First-principles data

Hf3Si4Se (space group I-4m2, tetragonal) was studied in r2SCAN meta-GGA, where its formation enthalpy equals -0.83 eV atom⁻¹.
Within r2SCAN meta-GGA, TaMnNi2Pt4 (space group I4/mmm, tetragonal) is found to have a total magnetic moment per atom of 0.00 Bohr magnetons per atom.
Within r2SCAN meta-GGA, the (112) surface of Pd4Zn3Al (space group P4/mmm) (slab: large) is found to have a r²SCAN adsorption energy of C of 4.03 eV, a CH3 adsorption energy (r2SCAN) of 0.84 eV and an atomic carbon adsorption energy minus CH3 adsorption energy from the r²SCAN meta-GGA of 3.19 eV.
Within the study of adsorption in HSE06+D4 (starting from r2SCAN's structures), a (001)-oriented Ni2PdGe2 surface (space group P4/nmm, tetragonal) is found to have a CO adsorption energy (HSE06+D4) of -0.18 eV.